{"compound": "non-crystalline In-Zn oxide of metal composition In:Zn = 1:2", "system": "O atom (of a hydroxyl; neighbours Zn at 1.96 Å (which has 4 O), Zn at 2.18 Å (5 O), In at 2.28 Å (6 O); H at 1.000 Å; 1.0 Å from the defect) at interstitial H (charge -1; as a hydroxyl; nearest metals Zn at 2.5 Å, Zn at 2.7 Å, In at 2.8 Å, Zn at 2.8 Å and In at 3.1 Å)", "method": "HSE06 on r²SCAN geometries", "remark": "such values missed their lab check; a learned potential made the glass; it may ionize in a larger cell; metals trap two of the electrons, and in HSE06 such forms are almost never as stable as charge +1; includes a lasting rearrangement of the glass", "quadrupole coupling C_Q of ¹⁷O [MHz]": -4.11, "field-gradient asymmetry η": 0.60}
{"compound": "non-crystalline Ga-Zn oxide of metal composition Ga:Zn = 2:1", "system": "O atom (bonded to 1 Ga and 3 Zn; 3.44 Å from the defect) at interstitial H (charge -1; as a hydroxyl; nearest metals Ga at 2.4 Å, Zn at 2.5 Å, Zn at 3.1 Å, Ga at 3.1 Å and Zn at 3.2 Å)", "method": "r²SCAN", "remark": "such values missed their lab check; a learned potential made the glass; it may ionize in a larger cell; metals trap two of the electrons", "quadrupole coupling C_Q of ¹⁷O [MHz]": -2.37, "field-gradient asymmetry η": 0.80}